DFT results

I1 N9 Rb4 (P4/mbm); HSE06 hybrid DFT; calculated band gap: 5.33 eV